Calculations on Tc3O8Cl2 (space group C2/m) with r2SCAN+rVV10 yield an enthalpy of formation of -1.37 eV per atom.
With r2SCAN, we obtain for hexagonal HfNi2Be3 (space group P6/mmm) (spin-restricted) a calculated density of 8.12 g/cm^3, a crystal binding energy relative to isolated atoms of 4.96 eV per atom and a DOS(E_F) of 0.66 per eV per atom.
With r2SCAN+rVV10, we obtain for monoclinic NaBiO2 (space group Cc) a calculated density of 7.23 g/cm^3, an E_compound − E_competing phases of 35 meV per atom and a crystal binding energy relative to isolated atoms of 3.83 eV per atom.
With r2SCAN, we obtain for TlMnRhSe3 (space group R3m) an enthalpy of formation of -0.61 eV per atom.
With r2SCAN, we obtain for hexagonal WFe2 (space group P63/mmc) a computed electronic band gap of 0.00 eV.
With r2SCAN+U, we obtain for monoclinic K5Mo11O31 (space group P2) (remark: the magnetic order is undecided) a site magnetic moment (max.) of 0.97 μ_B, a net magnetization of 0.13 T, an absolute DOS spin polarization at E_F of 100 % and a ferromagnetic stabilization energy relative to the lowest competing magnetic order of -71 meV per magnetic atom.
With r2SCAN, we obtain for tetragonal Ta4Ni2C3 (space group P4/mmm) a magnetic moment per atom of 0.03 μB per atom.
With r2SCAN+U, we obtain for orthorhombic Co3F8 (space group Cmmm) an enthalpy of formation of -2.17 eV per atom.
Calculations on CrO3 (space group P-1) with r2SCAN+U+rVV10 yield a magnetic moment per atom of 0.00 μB per atom.
With HSE06, we obtain for monoclinic Ba2Cu2ThSe5 (space group C2/m) a computed electronic band gap of 1.37 eV.
With r2SCAN, we obtain for hexagonal TiNbBe3Al (space group P63mc) an enthalpy of formation of -0.30 eV per atom.
Calculations on monoclinic Na2Fe5O8 (space group P2/m) with r2SCAN yield an enthalpy of formation of -1.62 eV per atom.
With r2SCAN+U, we obtain for orthorhombic Cs3FeO4 (space group Pnma) a calculated density of 4.76 g/cm^3 and an E_compound − E_competing phases of 7 meV per atom.
Calculations on trigonal Ti4WSi3 (space group P-31m) with r2SCAN yield a calculated density of 6.30 g/cm^3, an E_compound − E_competing phases of -9 meV per atom, a crystal binding energy relative to isolated atoms of 5.83 eV per atom and a DOS(E_F) of 0.46 per eV per atom.
Calculations on ilmenite-type CoMnO3 (gap: own, wavelength: 589, thickness: 500) with r2SCAN+U yield a computed energy of the absorption threshold above the fundamental gap of 0.03 eV, a computed Kane energy at the minimum direct band gap of 0.23 eV, a RI at 589 nm of 2.95 and a Δn(589 nm) of 0.094.
With r2SCAN+rVV10, we obtain for orthorhombic PbBiOSF (space group Pnma) an enthalpy of formation of -1.42 eV per atom.
With r2SCAN, we obtain for quadruple perovskite YMn3Al4O12 a cell volume per atom of 9.2 Å^3/atom.
With r2SCAN, we obtain for tetragonal Os2ReO6 (space group P42/mnm) a site magnetic moment (max.) of 1.04 μ_B, a net magnetization of 0.00 T, an absolute DOS spin polarization at E_F of 0.0 % and a ferromagnetic stabilization energy relative to the lowest competing magnetic order of -21 meV per magnetic atom.
Calculations on tetragonal CoCu2Al2 (space group I4/mmm) with r2SCAN yield a cell volume per atom of 11.9 Å^3/atom.
With r2SCAN, we obtain for orthorhombic LuBiF6 (space group Pmn21) a high-frequency dielectric constant ε_∞ (r2SCAN) of 2.95.
Calculations on orthorhombic MnFeS2 (space group Pna21) with r2SCAN yield a computed E_g (direct) of 0.38 eV.
Calculations on orthorhombic KMn3O6 (space group Ama2) with r2SCAN yield a calculated density of 3.56 g/cm^3, an E_compound − E_competing phases of 12 meV per atom and a crystal binding energy relative to isolated atoms of 4.83 eV per atom.
Calculations on orthorhombic K4MgCr2F11 (space group Pmma) with r2SCAN+U yield a computed electronic band gap of 0.54 eV.
With r2SCAN, we obtain for trigonal Au3In3Sn4Bi2 (space group P3m1) a cell volume per atom of 26.7 Å^3/atom.